[RPBE//rev-vdW-DF2] reaction Ti(CH3)* + H* → Ti* + CH4* on Si-terminated TiSi(210) (axes b < c < a) (remark: this method puts whole depositions too far uphill): reaction energy (each species adsorbed separately) = 0.08 eV
[optB88-vdW//rev-vdW-DF2] reaction Sc(CH3)Cp2* + H* → ScCp2* + CH4* on Al/Sc-terminated Al3Sc(111) (remark: this method puts whole depositions too far uphill): reaction energy (each species adsorbed separately) = -0.23 eV
[optB88-vdW//rev-vdW-DF2] the reaction NH2* + NH* → NH3* + N* on N-terminated ε-TaN(10-11) (remark: not checked against measurements): reaction energy (each species adsorbed separately) = 1.19 eV
[RPBE//r2SCAN+rVV10] hydrogen-passivated silicon (001) 2×1 surface at −3.0% strain parallel to the surface, reaction H* + H* → H2(g) (recombinative desorption; both atoms leave one Si atom) with both atoms from the first of two neighbouring top atoms that aren't dimerised (SiH-H and SiH-H), surface supercell of 2.22 nm² (remark: not checked against measurements): reaction energy (to the separated products) = 1.21 eV, reaction energy (to the adsorbed products, before desorption) = 1.23 eV, desorption energy of the gaseous product = -0.02 eV
[RPBE//rev-vdW-DF2] reaction Ti(N(CH3)2)(Cp)* → Ti(N(CH3)2)* + (Cp)* on Si-terminated C49-TiSi2(021) (axes a < c < b) (remark: this method puts whole depositions too far uphill): reaction energy (each species adsorbed separately) = 0.50 eV
[rev-vdW-DF2//r2SCAN+rVV10] (0001) surface of β-Si3N4 with 6.0 OH and 6.0 NH groups per square nanometre, reaction Ru(tmm)(CO)3 → Ru(tmm)(CO)2* + CO (Ru(tmm)(CO)3 = tricarbonyl(trimethylenemethane)ruthenium), supercell area of 1.50 nm² (remark: not checked against measurements; the slab has a lower form): reaction energy (from the separated reactants to the adsorbed products) = 0.76 eV, reaction energy (from the separated reactants to the separated products) = 0.95 eV, desorption energy of the gaseous product = 0.19 eV
[r2SCAN+rVV10] TiN (100), bare, reaction MoCl5 → MoCl4* + Cl* at a full inhibitor layer of butyltrihydroxysilane (bound by Si(nBu)(OH)3 → SiC4H11O3* + ½ H2; 5.6 per nm²), less one molecule per cell,, supercell area of 1.78 nm² (remark: not checked against measurements; a product has no bond to the surface, and might desorb): reaction energy (from the separated reactants to the adsorbed products) = -2.43 eV
[RPBE//rev-vdW-DF2] loss of one H atom from adsorbed CH2CHCH2 to the Ir(211) surface, leaving CH2CCH2* and H* (remark: not checked against measurements): reaction energy (each species adsorbed separately) = 0.24 eV
[rev-vdW-DF2//r2SCAN+rVV10] Rh(111) at a terrace loading of 1.0 Cl/nm², etch step *RhCl + *Cl → RhCl2(g) (the Rh is an adatom, and takes Cl from the terrace), cell area 0.99 nm² (remark: not checked against measurements; its electronic state is in doubt; r2SCAN+rVV10's magnetism here may be an artefact): reaction energy (to the adsorbed products, before desorption) = -0.17 eV
[rev-vdW-DF2] surface reaction Ti(C2H5)F3* → Ti(C2H4)F3* + H* on the Al-terminated γ-TiAl(110) surface (remark: this method puts whole depositions too far uphill): reaction energy (each species adsorbed separately) = 0.18 eV
[PBE0-D3(BJ) on r2SCAN+rVV10 geometries] porous low-k organosilicate glass (SiCOH) with two methyl groups per three Si atoms (simulated as Si27C18O45H54), reaction Si-CH3 + HF → Si-F + CH4 of one molecule with one Si-CH3 bond, attack on Si bonded to 3 O and 1 C, cleaving one typical 1.84 Å bond to C that carries 3 H and 1 Si, at 110°, 111° and 112° to that bond (remark: the same calculation in r2SCAN+rVV10 missed its lab check on reaction energies; the glass is a bond-switching model): reaction energy (from the free gas and the empty glass, with the by-product removed to the gas, negative if favourable) = -1.43 eV
[rev-vdW-DF2//r2SCAN+rVV10] a-Al2O3 slab with 7.2 surface OH per nm², reaction [C2H5O]* + Mo(NtBu)2(NMe2)2 → NMe2* + [C2H5O]Mo(NtBu)2(NMe2) (Mo(NtBu)2(NMe2)2 = bis(tert-butylimido)bis(dimethylamido)molybdenum) at a full inhibitor layer of ethanol (bound by EtOH + OH* → C2H5O* + H2O; 5.4 per nm²), supercell area of 1.11 nm² (remark: not checked against measurements; one patch of a glass that a learned potential made; the slab has a lower form): reaction energy (from the separated reactants to the separated products) = 1.43 eV
[RPBE//r2SCAN+rVV10] otherwise clean Si0.75Ge0.25(001)-(2×1) coherently strained to Si (−1.0% strain), reaction H* + H* → H2(g) (recombinative desorption) at the two atoms of one dimer (Si-H and Si-H), surface supercell of 2.36 nm² (remark: not checked against measurements; one random arrangement of the alloy): reaction energy (to the separated products) = 1.59 eV, reaction energy (to the adsorbed products, before desorption) = 1.61 eV, desorption energy of the gaseous product = -0.02 eV
[rev-vdW-DF2] CH3C(CH2)(CH3)N* fragmentation step giving CH3C(CH3)N* + CH2* on an Mo(321) slab (remark: not checked against measurements): reaction energy (each species adsorbed separately) = 0.22 eV
[r2SCAN+rVV10] clean Cu(111), reaction [C2H3O2]* + HfI4 → I* + [C2H3O2]HfI3* at a full inhibitor layer of acetic acid (bound by AcOH → C2H3O2* + ½ H2; 6.7 per nm²), less one molecule per cell,, supercell area of 1.48 nm² (remark: not checked against measurements): reaction energy (from the separated reactants to the adsorbed products) = -2.82 eV
[RPBE//rev-vdW-DF2] the reaction chain-C6* → CCCCC* + C* on Ru(10-15), chain-C6: a chain of bare carbon atoms (remark: not checked against measurements): reaction energy (each species adsorbed separately) = -0.04 eV